When the (110) face of perovskite-type LuRh3B is calculated with PBE, the surface energy σ is 2.1 J/m2. When the (110) face of purple plague (AuAl2) is calculated with PBE, the surface energy σ is 1.1 J/m2. When the (101) face of PbGeS2 (space group P-1, no. 2) is calculated with r2SCAN+rVV10, the surface energy σ is 0.3 J/m2. We ran r2SCAN+rVV10 on the (001) face of LaB2C2 (space group P4/mbm, no. 127) (another termination) and found that its surface energy σ is 2.0 J/m2.